First-principles data

We ran PET-OMat-S (machine-learned potential) on Zr4WC4 (zirconium tungsten carbide) (I4/m) and found that its lowest zone-centre optic mode frequency (negative when imaginary) is 138.6 cm^-1.
We ran MACE-MPA-0 (machine-learned potential) on the Pd-Pt-Ni compound PdPt4Ni3 (I4/mmm) and found that its lowest zone-centre optic mode frequency (negative when imaginary) is 75.19 cm^-1.
When NaUO4 (sodium uranium oxide) (R-3m) (ε_biax = +3.6% in the (0001) plane, all other strains zero) is calculated with r2SCAN, the lowest zone-centre optic mode frequency (negative when imaginary) is 95.56 cm^-1.
We ran PBEsol on Hf4C2TeSe (P-6m2) and found that its lowest zone-centre optic mode frequency (negative when imaginary) is 70.42 cm^-1.
When LaInGeN2O2 (P3m1) is calculated with MACE-MPA-0 (machine-learned potential), the lowest zone-centre optic mode frequency (negative when imaginary) is 79.49 cm^-1.
We ran MACE-MPA-0 (machine-learned potential) on Ca3AlNSb2 (Immm) and found that its lowest zone-centre optic mode frequency (negative when imaginary) is -60.01 cm^-1.
When CsCuBr2 (cesium copper bromide) (P4/nmm) is calculated with PBEsol, the lowest zone-centre optic mode frequency (negative when imaginary) is 12.17 cm^-1.
When the La-Pd-Sn compound La2Pd2Sn (P4/mbm) is calculated with PBEsol, the lowest zone-centre optic mode frequency (negative when imaginary) is 49.79 cm^-1.
When the W-Al-Pt compound W2AlPt (Pmmm) is calculated with MACE-MPA-0 (machine-learned potential), the lowest zone-centre optic mode frequency (negative when imaginary) is 42.21 cm^-1.
When CdSr2PtO5 (Immm) is calculated with SevenNet-0 (machine-learned potential), the lowest zone-centre optic mode frequency (negative when imaginary) is -216.1 cm^-1.
We ran PET-OMat-S (machine-learned potential) on GdYSb2 (gadolinium yttrium antimonide) (R-3m) and found that its lowest zone-centre optic mode frequency (negative when imaginary) is 95.98 cm^-1.
We ran MACE-MPA-0 (machine-learned potential) on WRu3NiSi5 (P4mm) and found that its lowest zone-centre optic mode frequency (negative when imaginary) is 54.20 cm^-1.
We ran LDA on the Ag-Pd-Zn compound AgPd2Zn (P4/mmm) (P4/mmm before relaxation) and found that its lowest zone-centre optic mode frequency (negative when imaginary) is 118.8 cm^-1.
We ran EAM (force field) on the Zr-Cu compound Zr5Cu3 (P4/mmm) and found that its lowest zone-centre optic mode frequency (negative when imaginary) is 61.64 cm^-1.
When Cs3PbSb3 (cesium lead antimonide) (Cm) is calculated with MACE-MPA-0 (machine-learned potential), the lowest zone-centre optic mode frequency (negative when imaginary) is 31.42 cm^-1.
We ran MACE-MPA-0 (machine-learned potential) on the V-Ir-Zn compound VIr2Zn (P4/mmm) and found that its lowest zone-centre optic mode frequency (negative when imaginary) is 75.97 cm^-1.